DFT results

crystal & symmetry & case & theory & remark & result \\
\hline
ZnMgSi$_2$Sb$_3$P & P1, #1 & - & r2SCAN & without LO-TO splitting & ω$_{max}$(Γ) 428 1/cm \\
YNaSeTe & I2$_1$2$_1$2$_1$, #24 & - & r2SCAN & - & mean atomic volume 33.8 A^3/atom \\
MnGe$_4$SSe$_4$ & R3m, #160 & - & PBEsol & not the ground state & ρ 5.595 g/cc; avg. NN distance r$_{NN}$ 2.679 Å; a-axis lattice constant 3.873 Å; lattice parameter c 47.53 Å; average of the 3 shortest interatomic distances from the Mn site 2.524 Å \\
titanium hafnium oxide TiHfO$_4$ & I4$_1$/a, #88 & - & MS1 & - & mean atomic volume 10.6 A^3/atom \\
W$_3$HfS$_6$Te$_2$ & P3m1, #156 & - & vdW-DF3-opt2 & - & mean atomic volume 20.4 A^3/atom \\
Sc3Ni2Zn & P4/mmm & +1.2% biaxial strain in the (100) plane & PBEsol & - & softest optical mode frequency at q = 0 (negative if unstable) 92.67 1/cm \\
Ti$_3$SeS & Cmcm, #63 & - & PET-OMat-S (machine-learned potential) & - & mean atomic volume 18.6 A^3/atom \\
Zn$_2$HgCd$_3$Te$_5$Se & Cm, #8 & - & Stillinger-Weber (force field) & - & bulk modulus K 48 GPa \\